- uncharged 180° domain wall in an SnS-type monolayer of SnS, at +4% strain along the armchair axis with the other axis held, started on a row with an upper metal, two walls per 10 cells: DFT (LDA) (remark: not checked against measurements; the wall may be at a saddle, and functionals differ widely) wall energy (negative if stripes are preferred) 19.86 meV/Å, wall width (from the steepest gradient between rows) 10.60 Å, peak polar displacement between the walls as a share of the uniform layer's 0.94
- gas-phase dissociative electron attachment e⁻ + nBuNH2 → CH3CH2CH2CH2NH⁻ + H, parent molecule: butylamine: B2GP-PLYP-D3(BJ)//ωB97X-D3(BJ) (remark: not checked against measurements) thermochemical threshold energy at 0 K 3.54 eV
- CH3CH(C)NC(CH3)N* fragmentation step giving CH3C(N)N* + CH3CHC* on an Co(0001) slab: optB88-vdW//rev-vdW-DF2 (remark: the same calculation in rev-vdW-DF2 missed its lab check) activation barrier from the adsorbed reactant 0.81 eV
- SiCl3OH_ads → SiCl2OH_ads + Cl_ads step on the Ru/Si-terminated surface of CsCl-type RuSi(110): harmonic transition-state theory on r2SCAN+rVV10//rev-vdW-DF2 (remark: the same calculation in rev-vdW-DF2 missed its lab check on barriers) log10 of the forward rate constant in s⁻¹ (200 °C) 2.8, log10 of the forward rate constant in s⁻¹ (300 °C) 4.4, log10 of the forward rate constant in s⁻¹ (400 °C) 5.5, log10 of the backward rate constant in s⁻¹ (300 °C, per site at unit coverages) -2.3, log10 of the reaction probability per collision from the gas (300 °C) -6.8
- the reaction CCN* → CN* + C* on Al-terminated Al3Ti(110): harmonic transition-state theory on rev-vdW-DF2 (remark: this method missed its lab check on barriers; a much lower path may exist) log10 of the forward rate constant in s⁻¹ (200 °C) -7.0, log10 of the forward rate constant in s⁻¹ (300 °C) -3.5, log10 of the forward rate constant in s⁻¹ (400 °C) -1.0, log10 of the backward rate constant in s⁻¹ (300 °C, per site at unit coverages) 6.8
- beta-silicon nitride, Ag replacing Si, net spin 2 μB at charge -1 and 1 μB at charge -2: r2SCAN + one-dimensional multiphonon theory with HSE06 coupling (remark: from an extrapolated curve; other routes probably dominate; such values missed their lab check badly, and real capture can be far faster) direct multiphonon capture cross-section at 300 K (hole capture at charge -2) 7.6e-16 cm²
- freestanding ZrO2 membrane with (011) faces and 6 cation layers, derived from the polar oIII polymorph (Pca2_1), polar axis c, with 1 × (F⁻ added on the positive face and O replaced by F on the negative face) per 38 Å² cell: one-shot HSE06 on r2SCAN+rVV10 orbitals and geometries (remark: not checked against measurements; the k-mesh can miss a band edge) electron affinity (from the bulk band edge, polarization's positive face) 3.60 eV, electron affinity (from the bulk band edge, polarization's negative face) 1.74 eV
- splitting of chemisorbed MoOI2 into adsorbed MoI2 and an oxygen adatom on Si-terminated Mo3Si(110): RPBE//rev-vdW-DF2 (remark: this method puts whole depositions too far uphill) reaction energy (each species adsorbed separately) 0.15 eV
- non-crystalline HfO2, one He atom, at one cell's bottleneck, in a ring of 3 Hf and 3 O atoms, centred 1.62 Å from the nearest atom of the undisturbed glass, closest contact He to O 1.94 Å: r2SCAN+rVV10 (remark: not checked against measurements; a learned potential made the glass) barrier to permeation (highest point of the easiest path through the glass, relative to the free gas) 2.18 eV, barrier to diffusion (highest point of the easiest path through the glass, relative to the lowest site) 1.59 eV, zero-point correction to the barrier to permeation 0.10 eV
- B/P co-doped amorphous silica (3 B and 2 P per 14 Si, Si28B6P4O75 supercell), one NH3 molecule, at one cell's bottleneck, in a ring of 9 Si, 1 P and 10 O atoms, centred 2.12 Å from the nearest atom of the undisturbed glass, closest contact H to O 1.93 Å: PBE0-D3(BJ) on r2SCAN+rVV10 geometries (remark: not checked against measurements; the glass is a bond-switching model; a lower path may be missing) barrier to permeation (highest point of the easiest path through the glass, relative to the free gas) 0.64 eV, barrier to diffusion (highest point of the easiest path through the glass, relative to the lowest site) 1.63 eV
- BaNi2P4 (space group I4/mmm), r2SCAN structure: HSE06 + Boltzmann transport with a constant relaxation time (remark: the same calculation in r2SCAN missed its lab check on Hall coefficients for a constant mean free path) ordinary weak-field Hall coefficient at 295 K (negative if electron-like) (field along a) 3.56 ×10⁻¹⁰ m³/C, ordinary weak-field Hall coefficient at 295 K (negative if electron-like) (field along c) 4.36 ×10⁻¹⁰ m³/C, ordinary weak-field Hall coefficient at 295 K (negative if electron-like) (averaged over directions) 3.83 ×10⁻¹⁰ m³/C
- amorphous indium-gallium oxide (3:1 In:Ga), In atom (with a share of the trapped electrons; neighbours O at 2.07, 2.22, 2.23 and 2.34 Å; H at 1.70 Å; nearest metal Ga at 2.88 Å; 1.7 Å from the defect) at an O vacancy holding one H (charge -1; as H on metal; the missing O was bonded to 4 In; nearest metals Ga at 1.6 Å, In at 2.2 Å, In at 2.3 Å, In at 2.6 Å and In at 3.7 Å): LAK ΔSCF on r2SCAN geometries (remark: not checked against measurements; a learned potential made the glass; it may ionize in a larger cell; metals trap two of the electrons, and in HSE06 such forms are almost never as stable as charge +1; without the cell's charged background, about 0.2 eV higher per unit of positive charge) core-level In 3d binding-energy shift (relative to its element's mean in the defect-free film) 0.23 eV